Simulation summary

Task: estimate the HSE06 result for Hf on Mo's site beside an adatom of H in free-standing monolayer 2H-MoS2 (remark: the same atoms are lower as another defect; such sites, shapes and spins missed their lab check).
Answer: separation between the Hf atom and its closest neighbour, S, for q = 0 2.48 Å, Bader partial charge on the Hf atom, cell charge 0 1.98 e, separation between the H atom and its closest neighbour, S, for q = 0 1.35 Å, z(H) − z(outer atomic plane), charge state q = 0 1.27 Å, Bader partial charge on the H atom, cell charge 0 0.08 e and total magnetic moment (spin only) in charge state -1 0.0 Bohr magnetons